DFT results

According to PBEsol, substitutional In on the Ga site in intermetallic Sc2ZnGa in P4/mmm (1 out of 8) has a substitution energy of 0.47 eV.
According to r2SCAN, substitutional Ge on the O site (2-fold site) in BaSi4O9 in P-6c2 (1 out of 18) (remark: doubtful: two programs disagree under PBEsol) has a substitution energy of 9.37 eV.
At the PET-OMat-S+D3(BJ) (machine-learned potential) level, substitutional N on the S site (site 3 of 5) in zirconium titanium sulfide Zr3Ti2S10 in P-1 (1 out of 20) shows a substitution energy of 1.27 eV.
At the r2SCAN level, substitutional Sn on the Ta site in a sheet of platinum tantalum selenide PtTa2Se6 (1 out of 6) (remark: doubtful) shows a substitution energy of 3.23 eV.
According to PBEsol, W substituting for Al in Co2FeAl in Fm-3m (1 in 8) has a substitution energy of 1.97 eV.
At the r2SCAN+D3(BJ)-ATM level, substitutional Sn on the As site in CuGa2AsSe2 in I-4m2 (1 out of 9) shows a substitution energy of 1.73 eV.
According to r2SCAN, substitutional Hf on the Zr site in intermetallic ScZr2Al in P4/mmm (1 out of 16) (remark: doubtful: it includes the strain energy of another functional's geometry) has a substitution energy of 0.16 eV.
At the r2SCAN level, substitutional Hf on the Ti site in intermetallic TiCoPtAl in I-4m2 (1 out of 8) shows a substitution energy of 0.23 eV.
According to SOGGA, substitutional Bi on the Si site (site 1 of 2) in β-B3Si (1 out of 16) has a substitution energy of 2.68 eV.
At the r2SCAN level, substitutional Si on the Ga site in intermetallic Y2Cu4GaAl3 in P-4m2 (1 out of 4) shows a substitution energy of -0.14 eV.
At the SevenNet-l3i5 (machine-learned potential) level, substitutional P on the S site (site 1 of 3) in Pb2SSe in Pm (1 out of 12) shows a substitution energy of 1.21 eV.
According to HSE06, substitutional Cd on the Hg site in magnesium mercury zinc telluride MgHgZnTe3 in Cm (1 out of 6) (remark: doubtful: it includes the strain energy of another functional's geometry) has a substitution energy of -0.64 eV.
According to BEEF-vdW, substitutional Zn on the Au site (site 3 of 3) in intermetallic Ca2Au4Ga3Sn in C222 (1 out of 12) (remark: doubtful: it includes the strain energy of another functional's geometry) has a substitution energy of 0.53 eV.
At the r2SCAN+SOC level, Zn substituting for Al in Co2AlSi2 in P-3m1 (1 in 9) shows a substitution energy of 0.99 eV.
According to OFR2, substitutional As on the Se site (site 1 of 3) in silver bismuth selenide Ag3BiSe4 in Pmn21 (1 out of 16) (remark: doubtful: it includes the strain energy of another functional's geometry) has a substitution energy of 0.76 eV.
At the optB88-vdW level, substitutional Zn on the In site (next to 4 As) in In2PAs in Pmn21 (1 out of 16) (remark: doubtful: it includes the strain energy of another functional's geometry) shows a substitution energy of 0.62 eV.